C substituting for N (next to 3 Ga and 1 Sc) in ScIn<sub>2</sub>Ga<sub>3</sub>N<sub>6</sub> (P3m1, No. 156) (1/24 substitution) was studied in hybrid DFT (HSE06), where its calculated widest gap near the Fermi level equals 1.225 eV, its calculated gap between filled and empty levels equals 1.225 eV, its net spin moment of the cell equals 1 μB and its largest spin moment on one atom equals 0.529 μB.

Within RS-DDH, As substituting for Bi (site 2 of 2) in SrBi2HfO6 (R3) (1 in 6) is found to have a calculated widest gap near the Fermi level of 4.003 eV and a calculated gap between filled and empty levels of 4.003 eV.

A neutral Pd vacancy in a sheet of Pd2Se3 (20-atom cell) was studied in hybrid DFT (HSE06), where its work function equals 5.64 eV.

MgSc<sub>2</sub>Zn(110) (P4/mmm, No. 123) (4.7 Å thick film) was studied in DFT-PBEsol, where its surface energy equals 1.25 J/m².